First-principles data

Calculations on the (100) facet of PdCoTi₂ in P4/mmm (a half-occupied layer of CoPd termination above 2 Ti) with r2SCAN yield a magnetization integrated within the sphere around each topmost Co atom of 1.33 μB.

With r²SCAN+U, we obtain for the (101̄1) facet of Ni₅Ba₆O₁₅ in R32 (O termination above BaNi, from the bulk band edges) an EA of 2.83 eV.

Calculations on Al_Ti-Hᵢ in anatase (titanium(IV) oxide) with r2SCAN yield an Eb for Al_Ti× + Hᵢ• -> (Al_Ti–Hᵢ)• (positive means attraction) of 0.13 eV and an Eb for Al_Ti′ + Hᵢ• -> (Al_Ti–Hᵢ)× (positive means attraction) of 0.22 eV.

With r²SCAN with HSE06 band edges, we obtain for Oᵢ in scheelite strontium tungsten oxide in I4₁/a a (+/2+) double donor level above the valence band of 0.05 eV, a (+/2+) double donor level below the conduction band of 6.00 eV, a (0/+) donor level above the valence band of 1.07 eV, a (0/+) donor level below the conduction band of 4.97 eV, a (-/0) acceptor level above the valence band of 3.00 eV and a (-/0) acceptor level below the conduction band of 3.05 eV.